Simulation summary

EuPdH3 [Pm-3m] by PBE → magnetic moment per atom 1.39 μB per atom
triclinic C20Sb3O2F5 [P1] by r²SCAN → magnetic moment per atom 0.00 μB per atom
hexagonal KMgP [P63/mmc] by r²SCAN → magnetic moment per atom 0.00 μB per atom
orthorhombic AgMn2GaSe4 [Pmn21] by r2SCAN+rVV10 → magnetic moment per atom 0.00 μB per atom
orthorhombic ScMnCo4 [Cmmm] by r²SCAN → magnetic moment per atom 1.60 μB per atom
Tl2MoCl6 [I4/mmm] by r2SCAN+U+rVV10 → magnetic moment per atom 0.00 μB per atom
monoclinic Cs2KScBr6 [P21/c] by r2SCAN+rVV10 → magnetic moment per atom 0.00 μB per atom
orthorhombic YIrGa2 [Cmcm] by PBE → magnetic moment per atom 0.00 μB per atom